DFT results

DFT-r2SCAN gives the boron–indium complex (B_Ga–In_Ga) in wurtzite GaN (space group P6₃mc) a transition level ε(1+/0) measured from the VBM of -0.34 eV.
DFT-HSE06 predicts that a substitutional nitrogen impurity at the sulfur site in AsSF (space group P2₁/m) (remark: further charges may be stable) has a transition level ε(0/1-) measured from the VBM of 1.28 eV and a transition level ε(0/1-) measured down from the CBM of 2.17 eV.
r²SCAN with HSE06 band edges gives Al on Zn's site in Zn2Sn2AsP3 (space group C2) a transition level ε(1+/0) measured from the VBM of 1.39 eV and a transition level ε(1+/0) measured down from the CBM of 0.01 eV.
r²SCAN with HSE06 band edges gives a tin self-interstitial in Sn₃Ba₄O₁₀ (space group I4/mmm) (remark: further charges may be stable) a transition level ε(4+/2+) measured from the VBM of 1.87 eV, a transition level ε(4+/2+) measured down from the CBM of 1.26 eV, a transition level ε(2+/1+) measured from the VBM of 3.06 eV, a transition level ε(2+/1+) measured down from the CBM of 0.06 eV, a transition level ε(1+/0) measured from the VBM of 3.11 eV and a transition level ε(1+/0) measured down from the CBM of 0.01 eV.
DD-RSH-CAM predicts that aluminum on the tin site in SnAl₄Se₇ (space group Pc) has a transition level ε(1+/0) measured from the VBM of 2.22 eV, a transition level ε(1+/0) measured down from the CBM of 1.43 eV, a transition level ε(0/1-) measured from the VBM of 2.42 eV and a transition level ε(0/1-) measured down from the CBM of 1.23 eV.
DFT-HSE06 predicts that Co on Bi's site in Ag3BiO3 (space group I41) (site 8b at 0.1 0.78 0.63) has a transition level ε(0/1-) measured from the VBM of 0.98 eV, a transition level ε(0/1-) measured down from the CBM of 1.64 eV, a transition level ε(1-/4-) measured from the VBM of 2.47 eV and a transition level ε(1-/4-) measured down from the CBM of 0.14 eV.
DFT-HSE06 predicts that the oxygen vacancy in TaLi₅O₅ (space group C2/m) (atomic position 4i: 0.16, 0, 0.82) has a transition level ε(2+/1+) measured from the VBM of 3.83 eV, a transition level ε(2+/1+) measured down from the CBM of 1.54 eV, a transition level ε(1+/0) measured from the VBM of 4.48 eV, a transition level ε(1+/0) measured down from the CBM of 0.89 eV, a transition level ε(0/1-) measured from the VBM of 5.01 eV and a transition level ε(0/1-) measured down from the CBM of 0.36 eV.
DFT-HSE06 gives the chlorine–hydrogen complex (Cl_Te–Hᵢ) in ZnTe (space group F4̄3m) a transition level ε(2+/0) measured from the VBM of 0.40 eV and a transition level ε(2+/0) measured down from the CBM of 1.84 eV.
DFT-HSE06 predicts that C on O's site in wolframite-type MgMoO4 (space group P2/c) (site 4g at 0.28 0.39 0.06) has a transition level ε(4+/3+) measured from the VBM of 1.92 eV and a transition level ε(4+/3+) measured down from the CBM of 2.03 eV.
r²SCAN+rVV10 with HSE06 band edges predicts that F on S's site in MgHgCd2S4 (space group I-42m) has a transition level ε(1+/1-) measured from the VBM of 1.72 eV and a transition level ε(1+/1-) measured down from the CBM of 0.50 eV.
DFT-HSE06 predicts that the nitrogen vacancy in wurtzite-derived Mg₂PN₃ (8b position, fractional coordinates 0.14, 0.2, 0.55) (remark: further charges may be stable) has a transition level ε(2+/1+) measured from the VBM of 0.11 eV, a transition level ε(2+/1+) measured down from the CBM of 4.95 eV, a transition level ε(1+/0) measured from the VBM of 3.27 eV, a transition level ε(1+/0) measured down from the CBM of 1.80 eV, a transition level ε(0/1-) measured from the VBM of 3.96 eV and a transition level ε(0/1-) measured down from the CBM of 1.10 eV.
r²SCAN with HSE06 band edges gives the sodium vacancy in Th₂NaK₃O₆ (space group C2/c) (remark: further charges may be stable) a transition level ε(0/1-) measured from the VBM of 1.10 eV and a transition level ε(0/1-) measured down from the CBM of 4.16 eV.
DFT-HSE06 gives a substitutional nitrogen impurity at the selenium site in SnMg₄Se₆ (space group Cc) (Wyckoff position 4a (0.34, 0.22, 0.54)) a transition level ε(1+/1-) measured from the VBM of 0.80 eV and a transition level ε(1+/1-) measured down from the CBM of 1.88 eV.
r²SCAN with HSE06 band edges gives the sulfur vacancy in CaB₄S₇ (space group Pmn2₁) (4b position, fractional coordinates 0.12, 0.33, 0.47) (remark: further charges may be stable) a transition level ε(2+/0) measured from the VBM of 2.12 eV, a transition level ε(2+/0) measured down from the CBM of 1.65 eV, a transition level ε(0/1-) measured from the VBM of 2.25 eV, a transition level ε(0/1-) measured down from the CBM of 1.52 eV, a transition level ε(1-/2-) measured from the VBM of 2.63 eV and a transition level ε(1-/2-) measured down from the CBM of 1.14 eV.
r²SCAN with HSE06 band edges predicts that the selenium vacancy in ordered BeTe₀.₆Se₀.₄ (space group I4̄m2) has a transition level ε(2+/1+) measured from the VBM of 1.28 eV, a transition level ε(2+/1+) measured down from the CBM of 1.37 eV, a transition level ε(1+/0) measured from the VBM of 1.46 eV and a transition level ε(1+/0) measured down from the CBM of 1.20 eV.
r²SCAN+rVV10 with HSE06 band edges gives a substitutional nitrogen impurity at the selenium site in W₃Te₂Se₄ (space group P6̄m2) (Wyckoff site 2g, x = 0, y = 0, z = 0.41) a transition level ε(0/1-) measured from the VBM of 0.20 eV and a transition level ε(0/1-) measured down from the CBM of 0.89 eV.
DFT-HSE06 gives a substitutional neodymium impurity at the lanthanum site in La₄SiO₈ (space group Pnma) (4c site (0.01, 0.25, 0.01)) (remark: 4f levels left out) a transition level ε(0/1-) measured from the VBM of 5.19 eV and a transition level ε(0/1-) measured down from the CBM of 0.51 eV.
DD-RSH-CAM gives Nb on Si's site in BeSiAsP (space group I212121) a transition level ε(1+/0) measured from the VBM of 0.42 eV, a transition level ε(1+/0) measured down from the CBM of 1.17 eV, a transition level ε(0/1-) measured from the VBM of 1.26 eV and a transition level ε(0/1-) measured down from the CBM of 0.33 eV.
DFT-HSE06 gives the oxygen vacancy in Cr₂GaRbO₈ (space group C2/m) (remark: further charges may be stable) a transition level ε(2+/1+) measured from the VBM of 1.81 eV, a transition level ε(2+/1+) measured down from the CBM of 1.95 eV, a transition level ε(1+/0) measured from the VBM of 3.70 eV and a transition level ε(1+/0) measured down from the CBM of 0.07 eV.
DD-RSH-CAM gives Zn vacancy in La3ZnAlS7 (space group P63) (remark: further charges may be stable) a transition level ε(2+/0) measured from the VBM of 1.06 eV, a transition level ε(2+/0) measured down from the CBM of 2.63 eV, a transition level ε(0/2-) measured from the VBM of 1.27 eV and a transition level ε(0/2-) measured down from the CBM of 2.42 eV.
DFT-r2SCAN predicts that the beryllium–vacancy complex (Be_B–V_B) in hexagonal BN (remark: Be_B–v_B(-3) may not be converged; Be_B–v_B(-4) may not be converged; Be_B–v_B can rearrange into a lower defect) has a transition level ε(3-/4-) measured from the VBM of 4.78 eV.
r²SCAN with HSE06 band edges gives a substitutional yttrium impurity at the calcium site in Ca₃N₂ (space group R3̄c) (remark: further charges may be stable) a transition level ε(1+/0) measured from the VBM of 1.70 eV and a transition level ε(1+/0) measured down from the CBM of 0.02 eV.
r²SCAN with HSE06 band edges predicts that terbium on the rubidium site in YTbRb₂O₄ (space group P3̄m1) (remark: 4f levels left out) has a transition level ε(2+/1+) measured from the VBM of 4.32 eV, a transition level ε(2+/1+) measured down from the CBM of 0.98 eV, a transition level ε(1+/0) measured from the VBM of 4.68 eV, a transition level ε(1+/0) measured down from the CBM of 0.62 eV, a transition level ε(0/1-) measured from the VBM of 5.07 eV and a transition level ε(0/1-) measured down from the CBM of 0.24 eV.
r²SCAN with HSE06 band edges predicts that the germanium vacancy in eulytine-type Bi₄Ge₃O₁₂ has a transition level ε(4+/3+) measured from the VBM of 0.13 eV, a transition level ε(4+/3+) measured down from the CBM of 4.83 eV, a transition level ε(3+/1+) measured from the VBM of 1.39 eV, a transition level ε(3+/1+) measured down from the CBM of 3.57 eV, a transition level ε(1+/0) measured from the VBM of 1.52 eV and a transition level ε(1+/0) measured down from the CBM of 3.43 eV.
DFT-r2SCAN gives the hafnium–nitrogen complex (Hf_Al–Nᵢ) in w-AlN a transition level ε(2+/1+) measured from the VBM of 0.24 eV, a transition level ε(1+/0) measured from the VBM of 1.30 eV and a transition level ε(0/2-) measured from the VBM of 3.75 eV.
r²SCAN with HSE06 band edges predicts that a substitutional molybdenum impurity at the arsenic site in SrZr₄As₆O₂₄ (space group R3̄) (remark: further charges may be stable) has a transition level ε(1+/1-) measured from the VBM of 4.03 eV and a transition level ε(1+/1-) measured down from the CBM of 2.38 eV.
r²SCAN+rVV10 with HSE06 band edges predicts that S vacancy in MgCd3S4 (space group P-43m) has a transition level ε(2+/0) measured from the VBM of 1.29 eV and a transition level ε(2+/0) measured down from the CBM of 1.41 eV.
r²SCAN with HSE06 band edges gives aluminum on the beryllium site in AlBeLa₃S₇ (space group P6₃) a transition level ε(1+/0) measured from the VBM of 2.96 eV and a transition level ε(1+/0) measured down from the CBM of 0.05 eV.
DD-RSH-CAM gives a selenium self-interstitial in Mg₃SeS₂ (space group Immm) (remark: further charges may be stable) a transition level ε(2+/0) measured from the VBM of 0.71 eV and a transition level ε(2+/0) measured down from the CBM of 3.07 eV.
r²SCAN with HSE06 band edges gives a substitutional praseodymium impurity at the silver site in GaAgGeS₄ (space group I4̄) (remark: 4f levels left out) a transition level ε(2+/0) measured from the VBM of 1.53 eV, a transition level ε(2+/0) measured down from the CBM of 1.55 eV, a transition level ε(0/2-) measured from the VBM of 2.51 eV and a transition level ε(0/2-) measured down from the CBM of 0.56 eV.
r²SCAN with HSE06 band edges gives a hydrogen interstitial defect in Cs₂I₄O₁₁ (space group P2₁/c) a transition level ε(1+/1-) measured from the VBM of 2.73 eV and a transition level ε(1+/1-) measured down from the CBM of 1.60 eV.
DFT-HSE06 gives a lithium interstitial defect in TiF₄ (space group Pnma) a transition level ε(1+/0) measured from the VBM of 5.93 eV and a transition level ε(1+/0) measured down from the CBM of 0.53 eV.